DFT results

Within r2SCAN+rVV10 shifted to the HSE06 gap, RbAcSe$_{2}$ [R$\bar{3}$m, #166] is found to have a n$_{⊥c}$ (λ = 589 nm) of 2.30 and an index of refraction for c-polarized light (589 nm) of 2.18.
Within r2SCAN+rVV10 shifted to the HSE06 gap, K$_{3}$TaSe$_{2}$S$_{2}$ [Fmm2, #42] is found to have a n (E ∥ a, λ = 589 nm) of 2.19, a refractive index n$_{b}$ at 589 nm of 2.24 and an index of refraction for c-polarized light (589 nm) of 2.19.
CuAm$_{2}$(SO$_{4}$)$_{2}$(TeO$_{3}$)$_{2}$ [P$\bar{1}$, #2] was studied in r2SCAN shifted to the HSE06 gap, where its n (λ = 589 nm, E at 33° to b) equals 1.79, its refractive index at 51° from [001] at a wavelength of 589 nm equals 1.88 and its RI at 589 nm (vibration direction 26° from a) equals 1.90.
GaCrO$_{3}$ [C2/c, #15] was studied in r2SCAN+U shifted to the HSE06 gap, where its refractive index n at 589 nm for polarisation normal to (100) equals 1.97, its refractive index n$_{b}$ at 589 nm equals 2.03 and its index of refraction for c-polarized light (589 nm) equals 2.04.
ordered Ba$_{0.5}$Sr$_{0.5}$ZnOSe [P3m1, #156] was studied in r2SCAN shifted to the HSE06 gap, where its n$_{⊥c}$ (λ = 589 nm) equals 2.36 and its index of refraction for c-polarized light (589 nm) equals 2.12.
Within r2SCAN shifted to the HSE06 gap, Na$_{2}$CuScF$_{7}$ [Pnma, #62] is found to have a n (E ∥ a, λ = 589 nm) of 1.44, a refractive index n$_{b}$ at 589 nm of 1.45 and an index of refraction for c-polarized light (589 nm) of 1.43.
Within r2SCAN+rVV10 shifted to the HSE06 gap, Cs$_{4}$Re$_{6}$S$_{13}$ [C2/c, #15] is found to have a refractive index n$_{b}$ at 589 nm of 2.88, a RI at 589 nm (vibration direction 12° from a) of 2.96 and a refractive index at 23° from [001] at a wavelength of 589 nm of 3.03.
Within r2SCAN+rVV10 shifted to the HSE06 gap, VSe$_{2}$ (vanadium(IV) selenide) [Fmm2, #42] is found to have a n (E ∥ a, λ = 589 nm) of 3.87, a refractive index n$_{b}$ at 589 nm of 3.44 and an index of refraction for c-polarized light (589 nm) of 3.94.